Simulation summary

Zn2InAl2, (100) film, about 10 Å thick (on the ordered crystal's own axes) by r2SCAN → work function 4.50 eV
(100) IrCuZnGa surface [I-4m2], d_slab = 3.8 Å by vdW-DF-C09 (remark: doubtful) → work function 4.20 eV
VMoN2 [P-6m2], (11-20) surface, 5.6 Å film by r2SCAN+D3(BJ)-ATM → work function 4.40 eV
(110) Hf3Au5 surface [P4/mmm], d_slab = 4.9 Å by HSE06 → work function 4.32 eV
(311) beta-tungsten surface, d_slab = 5.1 Å by r2SCAN+SOC → work function 4.28 eV [lab value: W (Im-3m): work function = 4.55 eV ((311) face, 300 K, thermionic electron beam method)]
(110) MoFe2Al surface [Fm-3m], d_slab = 10.2 Å by LDA (remark: not the ground state; doubtful) → work function 4.98 eV
(001) MgIr2O6 surface [P42/mnm], d_slab = 18.5 Å by r2SCAN → work function 5.93 eV
FeTi2O5 [Cmcm], (001) surface, 5.0 Å film by PBEsol → work function 3.79 eV
AgP2VS6, Mg substituting for P in a sheet, 1 in 4 by PBEsol (remark: not the ground state; doubtful) → work function 5.72 eV
(10-10) Cu5In surface [P-62m], d_slab = 4.0 Å by r2SCAN+D3(BJ)-ATM → work function 4.31 eV
inverse Heusler Mn2CoGa [F-43m], (110) surface, 4.0 Å film by PBEsol+SOC → work function 4.31 eV
(101) Cr3Mn4 surface [I4/mmm], d_slab = 8.2 Å by PBEsol → work function 4.39 eV
(11-20) Ta2AlC surface [R3m], d_slab = 9.2 Å by r2SCAN → work function 3.70 eV
(10-10) YHfCoAs2 surface [P63mc], d_slab = 10.4 Å by HSE06 (remark: doubtful) → work function 3.47 eV
L12 TiCo3 [Pm-3m], (311) surface, 4.3 Å film by r2SCAN+rVV10 (remark: doubtful) → work function 4.30 eV
(10-10) YbPdPb surface [P-62m], d_slab = 13.5 Å by HSE06 → work function 3.26 eV
Ti4PtZn, (101) film, about 9 Å thick, with Hf for the outermost Ti by PBEsol → work function 3.24 eV
ZrNi2Cu [I4/mmm], (100) surface, 3.8 Å film by LDA → work function 4.13 eV
V9Cu [Cmmm], (010) surface, 7.9 Å film by vdW-DF3-opt2 → work function 4.75 eV
(11-20) Y4CuZn2Ga surface [R-3m], d_slab = 9.9 Å by HSE06 → work function 3.48 eV
(100) MgLaZn2In surface [I-4m2], d_slab = 8.8 Å by PBEsol → work function 3.68 eV
(110) half-Heusler HfRuSb surface, d_slab = 8.8 Å by r2SCAN → work function 4.01 eV
PdNi2Sn4 [C2/m], (001) surface, 5.1 Å film by LDA → work function 4.42 eV
(110) MnNi2Al3 surface [P4/mmm], d_slab = 5.9 Å by HSE06 (remark: doubtful) → work function 4.76 eV